Cl-decorated Σ13(431)/[-111] STGB in bcc-Mo, 0.99 solute atoms per nm² / r²SCAN (remark: this method missed its lab check) / lowest segregation energy E_seg,min with respect to the most stable solute site in bulk Mo (negative if bound): -1.75 eV